dissociation of surface-bound SiCl3N(C(CH3)(NCH3))(CH3) into surface-bound SiCl2N(C(CH3)(NCH3))(CH3) and Cl on Sc/Si-terminated ScSi(010) (axes c < a < b) by rev-vdW-DF2 (remark: this method missed its lab check; no saddle, as the path falls straight to the products; a reactant or product has no intact minimum) => barrier along the proposed path, relative to the gas-phase reactant -1.87 eV
layered hexagonal GaN co-doped with 25 cat% Mg and 25 cat% Ge, held flat, stress-free, one quasi-random Ga24Mg12Ge12N48 cell by r²SCAN+rVV10 => effective coordination number of gallium 3.8, average bond distance of Ga to its bonded neighbors 1.967 Å, effective coordination number of magnesium 4.5, average bond distance of Mg to its bonded neighbors 2.096 Å, effective coordination number of germanium 3.9, average bond distance of Ge to its bonded neighbors 1.904 Å
capacitor at V = 0 (film: wurtzite Ga0.67Sc0.33N (0001), both electrodes: RhAl (001) with Al termination), 8 cation planes thick, ordered alloy with zigzag chains of the rarer cation, CsCl-type RhAl strained to fit the film, abrupt single-domain model, at the interface that the polarization points toward by r²SCAN+rVV10 (remark: not checked against measurements) => interlayer spacing between the last cation layer of the film and the first electrode layer 2.69 Å, out-of-plane buckling of the electrode's atomic layer adjacent to the film 0.22 Å, net charge of the nearer electrode half by Bader partitioning, normalised to interface area 0.80 e/nm², mean N Bader charge (outermost N sites of the film) -1.66 e, maximum vertical offset Δz of the film's N from its outermost cations (positive toward the electrode) -0.57 Å
all-amorphous Al2O3-on-InGaZn4O7 stack, O atom (bonded to 3 Al at 1.77 to 1.94 Å; 4.7 Å from the defect's centre; 3.6 Å into the amorphous Al2O3 from the interface) at an O vacancy with added 2 H (charge +4; 0.1 Å into the amorphous InGaZn4O7 from the interface) in a stack by HSE06 ΔSCF (remark: atoms' shifts narrowly missed their lab check; one small model of the interface; includes a wider rearrangement of the stack; the passivant doesn't stay bonded at the defect) => O 1s core-level shift with respect to the mean binding energy in the interior of a-Al2O3 without the defect 0.87 eV
reaction Ni(CH2CHCH2)(Cp)* → Ni(cyclo[CCHCHCHCH])(CH2CHCH2)* + H* on Ni/Si-terminated NiSi(111) precovered with 2.6 H per nm², 1.16 nm² cell by harmonic transition-state theory on RPBE//rev-vdW-DF2 (remark: the layer rearranges into a higher form than its reference, and a lower one may exist; may be too fast, as any rise to the separated fragments isn't counted; the reactant is unbound in this method, so this means little) => lg(k_fwd/s⁻¹) at 200 °C 6.2, lg(k_fwd/s⁻¹) at 300 °C 7.5, lg(k_fwd/s⁻¹) at 400 °C 8.4
the reaction 103/5 CuAl(s) + Cu(hfac)(vtms)(g) → 12/5 Cu9Al4(s) + 2/3 Al2O3(s) + 23/12 Al4C3(s) + 2 AlF3(s) + SiC(s) + 13/4 CH4(g), hfac: hexafluoroacetylacetonate, vtms: vinyltrimethylsilane, SiC5H12 by rev-vdW-DF2 (remark: this method missed its lab check, putting depositions too far uphill) => reaction energy without zero-point or thermal corrections -25.85 eV, reaction free energy at 200 °C with each gas at 1 bar -26.43 eV, reaction free energy at 300 °C with each gas at 1 bar -26.47 eV, reaction free energy at 400 °C with each gas at 1 bar -26.54 eV
initially bare rutile GeO2(110), after adsorbing 2.8 HF per nm², 1.07 nm² cell by r²SCAN+rVV10 (remark: sensitive to the slab's thickness) => number of broken back bonds per cell 0
galena (lead sulfide) (Fm-3m), interstitial palladium (Pd_i), with the pure elements as reservoirs by r²SCAN+rVV10 with HSE06 band edges (remark: a lower state may be missing; not checked against measurements) => defect formation energy E^f for a mid-gap Fermi level 1.00 eV, q minimizing the formation energy E_f(q) at EF = Eg/2 above the VBM 0.00 e
amorphous In-Ga-O with In:Ga = 1:5, Ga atom (bonded to 4 O; 3.05 Å from the defect) at interstitial H (charge -1; as H on metal; nearest metals Ga at 1.9 Å, In at 1.9 Å, Ga at 3.0 Å, Ga at 3.2 Å and Ga at 3.5 Å) by LAK on r²SCAN geometries (remark: such values missed their lab check; a learned potential made the glass; usually not the lowest form at this charge) => C_Q (e²qQ/h) of ⁷¹Ga -18.9 MHz
diamond cubic Si (Fd-3m), interstitial C, net spin 0 μB at charge 0 and 1 μB at charge -1 by hybrid DFT (HSE06) (remark: such values missed their lab check) => emission linewidth at 0 K for hole capture by the -1 charge state 0.15 eV
an intermediate of the gas-phase ligand exchange Hf(N(CH3)2)4 + SiH2Cl2 → Hf(N(CH3)2)3Cl + SiH2ClN(CH3)2, singlet, with both the old and the new bonds by ωB97X-D3(BJ) => Hf–N distance (bond broken in the reaction) 2.24 Å, Mayer bond order of the Hf–N bond broken in the reaction 0.52, Si–Cl distance (bond broken in the reaction) 2.17 Å, Mayer bond order of the Si–Cl bond broken in the reaction 0.83, r(Hf–Cl) for the bond made in the reaction 2.73 Å, Hf-Cl MBO (bond formed on reaction) 0.38
a-In–Ga–Zn–O with cation ratio In:Ga:Zn = 2:3:1, O atom (bonded to 1 In, 1 Ga and 1 Zn; 4.00 Å from the defect) at interstitial H (charge +1; as a hydroxyl; nearest metals Ga at 2.4 Å, Ga at 2.6 Å, In at 2.7 Å, Ga at 2.8 Å and Ga at 3.0 Å) by DFT (r2SCAN) (remark: such values missed their lab check; a learned potential made the glass) => oxygen-17 quadrupolar coupling C_Q 4.38 MHz, quadrupole asymmetry parameter η 0.11
tetragonal tantalum phosphide (I41md), free-standing (001) slab, 1.14 nm thick,, 8 atomic layers, unlike faces with the top one Ta-terminated, with 9 F atoms/nm² adsorbed in an ordered layer on the top face by PBEsol on rescaled r²SCAN geometries => DOS at EF per conductor atom 0.359 states/(eV atom)
a-In–Ga–Zn–O with cation ratio In:Ga:Zn = 1:1:2, O atom (bonded to 1 In, 1 Ga and 1 Zn; 3.07 Å from the defect) at an O vacancy (charge 0; the missing O was bonded to 1 In and 2 Zn; nearest metals Zn at 1.6 Å, Zn at 1.6 Å, In at 2.1 Å, Zn at 2.8 Å and In at 3.0 Å) by LAK on r²SCAN geometries (remark: such values missed their lab check; a learned potential made the glass) => oxygen-17 quadrupolar coupling C_Q 4.76 MHz
O vacancy with Mg in place of Hf beside it near the interface of amorphous HfO2 on amorphous In2O3, 0.6 Å into the amorphous In2O3 from interface 1 by TASK (remark: one site in one model; a metastable level in HSE06; the glass itself may hold the carrier; involves a charge at which the stack's own anions bond to each other; the same calculation in HSE06 missed its lab check) => +2/+1 CTL referenced to the VBM of amorphous In2O3 0.59 eV
inverse spinel zinc orthostannate (P4122), silicon substitutional on tin (Si_Sn) by DD-RSH-CAM (remark: this charge state isn't settled) => shortest Si–O separation, defect charge +2 1.72 Å, off-center distance of the Si dopant, charge state +2 0.28 Å, shortest Si–O separation, defect charge 0 1.78 Å, off-center distance of the Si dopant, charge state 0 0.02 Å